Formula; Space group; Case; Method; Result
GaInO6Y2; P-6m2, no. 187; ε_[11-20] = +1%, uniaxial; r2SCAN; "direction-averaged hole mass mh (harmonic mean) 1.213 m_e; E_strain 0.637 meV per atom; uniaxial stress (+ tensile, − compressive) 1.542 GPa"
YScAlN3; Imm2; +3.6% uniaxial strain along [001], other dimensions held; LDA; "direction-averaged hole mass mh (harmonic mean) 0.393 m_e; E_strain 18.09 meV per atom; uniaxial stress (+ tensile, − compressive) 14.03 GPa"
BaSrZr2O6; Amm2; -; LDA; direction-averaged hole mass mh (harmonic mean) 1.276 m_e
AlGaO3; R3m, no. 160; -2% biaxial strain parallel to (0001); PBE+D4; "direction-averaged hole mass mh (harmonic mean) 0.843 m_e; E_strain 13.32 meV per atom; mean in-plane stress σ∥ (positive = tensile) -11.04 GPa"